First-principles data

Within HSE06+D3, COTe in R3m (-1% uniaxial strain along [11-20]) is found to have a length of lattice vector c of 6.311 Å, a crystallographic density D<sub>x</sub> of 2.868 g/cm3, a mean NN distance of 1.413 Å, a shortest C nearest-neighbour distance of 1.156 Å, a longest C bond length in the first coordination shell of 1.156 Å and an average lateral strain of 0.201 %.
Within PET-OMat-S (machine-learned potential), Hf<sub>2</sub>Ir<sub>2</sub>Co<sub>2</sub>InGa in I-4 is found to have a compression modulus of 165 GPa.